DFT results

According to r²SCAN + T-matrix and Boltzmann transport, C on B's site in zinc-blende BP in F-43m (charge +1, no free-carrier scattering, 1e20 defects/cm³) (remark: this method missed its lab check on dopants that give free carriers) has a lattice thermal conductivity at 300 K with defect scattering from the mass difference only of 472 W/m-K and a phonon thermal conductivity at 300 K with defect-induced force-constant changes but no mass difference of 448 W/m-K.